Computed values

When (cyclopentadienyl)tris(dimethylamido)hafnium adsorbed on a full inhibitor layer of bis(dimethylamino)dimethylsilane (bound by SiMe2(NMe2)2 + H* → SiC4H12N* + C2H7N; 2.1 per nm²) on a-SiO₂ with a surface OH coverage of 4.1 per nm² (1.45 nm² supercell) is calculated with ωB97M-V//r2SCAN+rVV10 (remark: not checked against measurements; one patch of a glass that a learned potential made; the slab has a lower form), the E_ads of the molecule (negative = bound) is -0.93 eV.